Crystal, System, Method, Remark, Result
Si(001)-(2×1):H, "reaction SiHSiH3(g) + H* → SiH2(SiH3)* (insertion in a surface bond) at a surface Ge atom next to Ge, cell cross-section 2.36 nm² parallel to the surface", r2SCAN+rVV10, not checked against measurements; no saddle was found, ΔE‡ (from the start of the path) 0.00 eV
geminal-silanol-terminated α-quartz SiO2(0001) (9.7 OH nm⁻²), "etch step (*O)2SiF2 + H2(g) → (*O)SiHF2 + *OH (H2 breaking the Si-O back bond), computational cell spanning 1.44 nm² in the surface plane", RPBE//r2SCAN+rVV10, r2SCAN+rVV10 missed its lab check on barriers; a higher saddle may lie on the way; a lower path may exist, activation energy from the adsorbed state 2.55 eV; energy of the transition state with respect to the infinitely separated reactants 2.57 eV; ΔE‡_rev 1.35 eV
"amorphous Si2N2O with 1.7 NH2, 3.4 OH and 3.4 NH per nm²", "reaction N-H* + Ge2H6 → N-GeH2(GeH3)* + H2, 1.18 nm² cell", HSE06-D3(BJ)//r2SCAN+rVV10, r2SCAN+rVV10 missed its lab check on barriers; its edge-sharing tetrahedra may be unusually reactive; one patch of a glass that a learned potential made; the slab has a lower form, activation barrier from the adsorbed state 1.87 eV; energy of the transition state with respect to the separated reactants 1.26 eV
"Si(100)-(2×1), with one Cl on each dimer atom", "reaction Ru(dmbd)(CO)3 → Ru(dmbd)(CO)2* + CO (Ru(dmbd)(CO)3 = tricarbonyl(2,3-dimethylbutadiene)ruthenium), 1.18 nm² cell", rev-vdW-DF2//r2SCAN+rVV10, r2SCAN+rVV10 missed its lab check on barriers; the saddle may be that of another motion, activation barrier from the adsorbed state 1.82 eV; energy of the transition state with respect to the separated reactants 1.35 eV
"W (110), bare", "reaction Ru(EtCp)(dmpd) → C14H19Ru* + H* (by C-H scission; Ru(EtCp)(dmpd) = (2,4-dimethylpentadienyl)(ethylcyclopentadienyl)ruthenium), cell footprint 1.13 nm²", RPBE//r2SCAN+rVV10, "r2SCAN+rVV10 missed its lab check on barriers; crowded by its periodic images; from a constrained structure, not a true saddle; the adsorbed molecule has a nearly broken bond", activation barrier from the adsorbed state 1.77 eV
pristine α-Al2O3(0001), "etch step *AlCl + HCl(g) → *AlCl-Cl + H (on 1 O) (HCl splitting its H-Cl bond; once the site has reacted with 1 HCl), simulation cell with a 1.37 nm² cross-section parallel to the surface", r2SCAN+rVV10, not checked against measurements; a barrierless path may exist, activation energy from the adsorbed state 0.81 eV; E_TS − E_separated reactants -0.10 eV; backward reaction barrier 0.27 eV
"TiN(111) capped by 1 ML O in the next-layer N positions, with one in three O bearing H", "reaction OH* + BuPO3H2 → O2P(OH)Bu* + H2O (BuPO3H2 = butylphosphonic acid), cell footprint 0.93 nm²", r2SCAN+rVV10, "this method missed its lab check on barriers; from a constrained structure, not a true saddle", activation barrier from the adsorbed state 2.41 eV; energy of the transition state with respect to the separated reactants 0.79 eV
"amorphous Si3N4 with 4.3 NH2 and 4.3 NH per nm², carrying the product of Ru(chd)(CO)3 → Ru(chd)(CO)2* + CO", "reaction Ru(chd)(CO)2* + H2 → Ru(chd)(CO)2(H2) (which leaves the surface), cell footprint 1.16 nm²", optB88-vdW//r2SCAN+rVV10, not checked against measurements; its edge-sharing tetrahedra may be unusually reactive; one patch of a glass that a learned potential made; the slab has a lower form, activation barrier from the adsorbed state 0.84 eV; energy of the transition state with respect to the separated reactants 0.63 eV; reaction energy from the separated reactants to the adsorbed products 0.17 eV; ΔE_rxn (separated reactants → separated products) 0.96 eV; energy of desorption of the volatile product 0.78 eV